DFT results

Q: What does ωB97M-V without VV10//ωB97X-D3(BJ) give for gaseous AlF3(PMe3) (name: trifluoro(trimethylphosphine)aluminium)?
A: The dipole moment is 7.54 D.

Q: What does DFT-r2SCAN give for a nearest-neighbor v_Ga–H_i pair in zinc-blende gallium phosphide (F-43m, no. 216) (minimum-energy configuration at every charge state) (remark: not checked against measurements)?
A: The lowest eigenvalue of the elastic dipole tensor in charge state 0 (positive for lattice expansion) is -3.3 eV, the intermediate principal elastic dipole component, charge 0 (sign convention: positive = expansive) is -3.3 eV and the elastic dipole tensor, max. principal value (q = 0, > 0 for expansion) is 1.2 eV.

Q: What does a collision-limit estimate on r2SCAN-D4//PBE0-D3(BJ) give for the gas-phase reaction Si(NMe2)3(NEt2) → Si(NMe2)2(NEt2) + NMe2 (remark: not checked against measurements)?
A: The upper bound on log10(k∞/s⁻¹) at 200 °C is -19.8, the upper bound on log10(k∞/s⁻¹) at 300 °C is -12.7 and the upper bound on log10(k∞/s⁻¹) at 400 °C is -7.8.

Q: What does HSE06 on r2SCAN geometries give for an H atom (neighbours Zn at 1.71 Å (which has 3 O), In at 1.90 Å (5 O); nearest O at 2.58 and 2.63 Å) at interstitial H (charge -1; as H on metal; nearest metals Zn at 1.7 Å, In at 1.9 Å, In at 2.9 Å, Zn at 3.1 Å and In at 3.5 Å) in a-InGaZnO (In:Ga:Zn = 5:1:3) (remark: such values missed their lab check, which had only other elements; a learned potential made the glass; usually not the lowest form at this charge; includes a lasting rearrangement of the glass)?
A: The electric quadrupole coupling constant C_Q of the ²H nucleus is 0.055 MHz and the EFG tensor asymmetry is 0.43.

Task: estimate the B2GP-PLYP-D3(BJ)//ωB97X-D3(BJ) result for the gas-phase dissociation TeH(OMe) → Te(OMe) + H (remark: not checked against measurements).
Answer: BDE(0 K) 2.51 eV

Task: estimate the DFT-HSE06 result for the point defect Ni_i in wurtzite gallium nitride (P6_3mc, no. 186) (charge +1, spin 1/2, about Cs symmetry, nucleus: Ga with 4 N at 1.89 to 2.05 Å and 1 Ni at 2.42 Å, 2.42 Å from the atom with the most spin) (remark: the isotropic part lacks core polarization).
Answer: smallest-magnitude principal value of the ⁶⁹Ga hyperfine tensor -12.6 MHz, ⁶⁹Ga principal hyperfine coupling constant (second largest in magnitude) -13.3 MHz and ⁶⁹Ga principal hyperfine coupling constant (largest in magnitude) -14.8 MHz

Task: estimate the DFT-r2SCAN result for phosphorus at a substitutional carbon site at the extrinsic stacking fault on the (111) plane in cubic silicon carbide (F-43m, no. 216) (net charge +1 e) (remark: not checked against measurements).
Answer: dopant segregation energy at the site closest to the fault plane, taken from the side of the polar fault with the lower dopant energy, negative values meaning segregation is favored 0.084 eV and minimum segregation energy over sites near the planar fault, for the side of the polar fault on which the defect has the lower energy, negative if bound to the fault 0.034 eV

Task: estimate the DFT (LDA) result for Zr-doped m-HfO2 (P21/c, 25% of cation sites) with layer-by-layer dopant filling of adjacent cation planes normal to the polar phase's c axis (fully relaxed Hf24Zr8O64 supercell).
Answer: mean strain-clamped static permittivity, electronic plus ionic 18.0, lowest principal static dielectric constant at constant strain 14.6, second-largest principal static permittivity at constant strain 18.6 and highest principal static k value at fixed strain 20.7

Task: estimate the r2SCAN + transition-state theory with r2SCAN vibrations result for orthorhombic zirconium monosilicide (Cmcm, no. 63) (off-stoichiometric, +0.2 at.% Si) (remark: this method missed its lab check on diffusion in compounds; a lower path may exist).
Answer: Arrhenius activation energy of the a-axis net-transport diffusion coefficient (not the tracer one) of Zr at 300 °C 3.15 eV, lg D of Zr parallel to a at 100 °C, mass-transport diffusivity rather than tracer diffusivity, D in cm² s⁻¹ -47.9, lg D of Zr parallel to a at 300 °C, mass-transport diffusivity rather than tracer diffusivity, D in cm² s⁻¹ -33.1, lg D of Zr parallel to a at 400 °C, mass-transport diffusivity rather than tracer diffusivity, D in cm² s⁻¹ -28.9, pre-exponential factor of the net-transport (not tracer) diffusion coefficient of Zr along a 4e-06 cm²/s and ΔV* for Zr diffusion ∥ a (net transport, not tracer) 1.04 atomic volumes

Task: estimate the RPBE//rev-vdW-DF2 result for adsorbed Al(CH2CHCH2)(CH3) on Al/Ir-terminated IrAl(110) (remark: the same calculation in rev-vdW-DF2 missed its lab check).
Answer: formation energy referenced to solid Al and gas-phase CH4 and H2 2.66 eV

Task: estimate the RPBE-D3//r2SCAN+rVV10 result for SF6/a-HfO2 with 6.7 surface OH groups per nm² (non-dissociative adsorption, θ = 0.84 nm⁻²) (remark: not checked against measurements; one small patch, and a learned potential made the glass).
Answer: adsorption energy E_ads (negative = exothermic) -0.34 eV

Q: What does scalar-relativistic r2SCAN give for an isolated pair of neutral K and Cd atoms (lowest electronic state found, the interaction energy over the bare nuclei's repulsion) (remark: not checked against measurements)?
A: The screening function φ(3.25 Å) is -1.14e-05 and the screening function φ(3.5 Å) is -3.35e-05.

Q: What does scalar-relativistic r2SCAN give for the Y–Ag pair (neutral atoms, isolated) (unrestricted formalism, lowest electronic state obtained)?
A: The expectation value of S² at a separation of 2.2 Å is 0.76 and the expectation value of S² at a separation of 2.4 Å is 0.75.

Task: estimate the r2SCAN+rVV10 result for an inhibitor layer of (dimethylamino)trimethylsilane (bound by SiMe3(NMe2) + H* → SiC3H9* + C2H7N) on β-Si3N4(0001) with 6.0 × 10¹⁴ cm⁻² OH and 6.0 × 10¹⁴ cm⁻² NH (simulation cell cross-section 1.50 nm²) (remark: this method missed its lab check on layers' densities and losses; the slab has a lower form).
Answer: coverage at saturation, defined by site exhaustion or by further molecules gaining over 0.5 eV less than the first 2.0 molecules per nm²

Task: estimate the DFT-HSE06 result for interstitial H near the interface of amorphous ZrO2 on amorphous Al2O3 (2.8 Å into the amorphous ZrO2 from interface 1, bonded to 1 O at charge +1, bonded to 2 Zr at charge -1, Fermi level at the VBM of amorphous ZrO2, against H2 molecules) (remark: one site in one model; the H stays a proton, with its electrons on the stack's own atoms; not checked against measurements).
Answer: E_f (q = 0) 1.19 eV

Q: What does harmonic transition-state theory on optB88-vdW//rev-vdW-DF2 give for Cl abstraction from CuCl* by Al(N(CH3)2)2* to produce Cu* and Al(N(CH3)2)2Cl* on the Al-terminated θ-CuAl2(001) slab (remark: the same calculation in rev-vdW-DF2 missed its lab check on barriers; the surface itself rearranges; the barrier may be too low, as DFT didn't follow the whole path)?
A: The log10 of the backward rate constant in site⁻¹ s⁻¹ at 300 °C and unit coverages is 5.2.